DFT results

Within HSE06 (relaxed in HSE06), chlorine substituting for oxygen in amorphous InGaZnO4 with a low density of 4.75 g/cm³ (EF = E_CBM, μ referenced to ½Cl2 and ½O2) (remark: a learned potential made the glass; not checked against measurements) is found to have a formation energy spread (1σ) over sites at charge +1 of 0.44 eV.